compound; symmetry; method; largest atomic spin magnetic moment [Bohr magnetons]
trigonal Eu2O2Se; #164; HSE06 hybrid DFT; 5.913